Simulation summary

When a (001) slab of IrMgO4 (space group P2_1/c) (7.5-Å-thick slab) is calculated with PBEsol, the average DOS within approximately ±0.2 eV of the Fermi level is 0.758 states/eV per atom.
When the (11-20) surface of SrMnTeO6 (space group P312) (10.2 Å film) is calculated with r2SCAN+rVV10, the ionization potential (IP) is 6.21 eV.
We ran r2SCAN+rVV10 on the neutral O vacancy in PbCoIrO6 (space group P312) (27-atom supercell) (remark: doubtful: the cells may be in different spin or electronic states, so their differences needn't come from the stated change) and found that its net spin magnetization integrated over the cell is 2.456 μ_B.
We ran rVV10 on a Pb-on-In substitution (site 1 of 4) in ordered In0.5Ga0.5Se0.875Te0.125 (space group Pm) (sublattice concentration 1/8) (remark: doubtful) and found that its net spin magnetization integrated over the cell is 0.183 μ_B and its highest spin magnetic moment among all atomic sites is 0.029 μ_B.
We ran PBE0+SOC on a neutral S antisite on the Se site in TlLiSSe (space group I2_12_12_1) (32-atom supercell) and found that its computed widest band gap in the vicinity of the Fermi level is 2.503 eV and its computed energy gap between occupied and unoccupied states is 2.503 eV.
When CoIr2W (space group Ama2) is calculated with RPA@r2SCAN (remark: doubtful: it includes the strain energy of another functional's geometry), the formation energy per atom is -0.22 eV/atom.
We ran PBEsol on a slab model of the (110) surface of GaAu2Zr (roughly 9 Å in thickness, outermost Au sites occupied by Ag) and found that its average DOS within approximately ±0.2 eV of the Fermi level is 0.605 states/eV per atom.
We ran HSE06 on a Co-on-Ni substitution in NiRu2 (space group Cmcm) (sublattice concentration 1/12) and found that its average DOS within approximately ±0.4 eV of the Fermi level is 0.803 states/eV per atom.
We ran PBEsol+SOC on CoUSrBaO6 (space group F-43m) and found that its highest spin magnetic moment among all atomic sites is 2.437 μ_B and its maximum absolute m_orb over all atomic sites is 0.249 μ_B.
When a (11-20) slab of Ni7Co2 (space group P-31m) (8.5-Å-thick slab) is calculated with r2SCAN, the average DOS within approximately ±0.2 eV of the Fermi level is 0.937 states/eV per atom, the spin polarisation in the vicinity of the Fermi level is -73.76 % and the highest spin magnetic moment among all atomic sites is 2.050 μ_B.
When AuAsTe (space group Pnma) is calculated with PBEsol, the average DOS within approximately ±0.4 eV of the Fermi level is 0.287 states/eV per atom.
When an In-on-Ge substitution in Ba2GeAs2 (space group P2_1/c) (sublattice concentration 1/8) is calculated with HSE06, the computed energy gap between occupied and unoccupied states is 0.432 eV, the net spin magnetization integrated over the cell is 1 μ_B and the highest spin magnetic moment among all atomic sites is 0.095 μ_B.
When paramontroseite vanadium dioxide (space group Pnma) is calculated with PBEsol+DMFT, the maximum dynamically screened moment of a d shell in the paramagnetic state is 0.704 μ_B and the largest instantaneous d-electron local moment is 1.585 μ_B.
We ran PET-OMat-S (machine-learned potential) on the (010) surface of Ca6AuZn5 (space group Cmmm) (15.3 Å film) and found that its surface formation energy is 0.57 J/m2.
When K2RbFrCl4 (space group P2/m) is calculated with PET-MAD-S 1.6 (machine-learned potential), the K_0 is 16 GPa.
When ordered Zn0.5Cd0.5SnSb2 (space group I-4) is calculated with LDA, the Voigt–Reuss–Hill shear modulus is 23.54 GPa, the Young's modulus E in the Hill approximation is 60.76 GPa, the maximum zone-centre phonon frequency ω_max of the modelled cell is 198.2 1/cm, the energy relative to the composition-weighted average of ZnSnSb2 and CdSnSb2 in their I-42d forms is 3.540 meV per atom, the Poisson's ratio from the Hill-averaged bulk and shear moduli is 0.290 and the v_L (polycrystal) is 3.668 km/s.
We ran r2SCAN on La substituting for Hf (13-fold site) in Hf5Te4 (space group I4/m) (10% La) and found that its lattice parameter a is 10.89 Å, its cell length c is 3.903 Å, its mean dopant–neighbour distance over the 13 closest atoms is 3.414 Å and its relative change in mean atomic volume is 6.280 %.
When an Ag-on-Mg substitution in magnesium plumbide (space group Fm-3m) (sublattice concentration 1/16) is calculated with TPSS, the average DOS within approximately ±0.4 eV of the Fermi level is 0.179 states/eV per atom.
When a Ni-on-Ir substitution (4-fold site) in Sn2Ir2Ba (space group Cmme) (sublattice concentration 1/12) is calculated with r2SCAN, the lattice parameter a is 6.564 Å, the cell parameter along the b axis is 6.513 Å, the cell length c is 10.87 Å, the mean dopant–neighbour distance over the 4 closest atoms is 2.600 Å and the relative change in mean atomic volume is -0.112 %.
When a Rh-on-Hf substitution in cubic hafnium(IV) nitride (space group I-43d) (sublattice concentration 1/12) is calculated with BEEF-vdW, the ΔE_sub is 6.61 eV.
We ran r2SCAN+rVV10 on a Pt-on-Mg substitution in akimotoite (magnesium metasilicate) (sublattice concentration 1/8) and found that its computed widest band gap in the vicinity of the Fermi level is 1.897 eV and its computed energy gap between occupied and unoccupied states is 1.897 eV. Experimentally, undoped MgSiO3 (enstatite, Pbca) has a band gap of 8.8 eV (300 K, normal-incidence specular reflectance).
We ran HISS on the (010) surface of RbCl2F (space group Cm) (4.6 Å film) (remark: doubtful: it includes the strain energy of another functional's geometry) and found that its surface formation energy is 0.10 J/m2.
When a (110) slab of Hf4CN (space group I4_1md) (10.7-Å-thick slab) is calculated with PET-MAD-S 1.6 (machine-learned potential), the surface formation energy is 2.72 J/m2.
We ran r2SCAN+rVV10 on a Mn-on-Zn substitution in stannite-type copper zinc germanium selenide (sublattice concentration 1/4) and found that its net spin magnetization integrated over the cell is 5 μ_B and its highest spin magnetic moment among all atomic sites is 4.355 μ_B.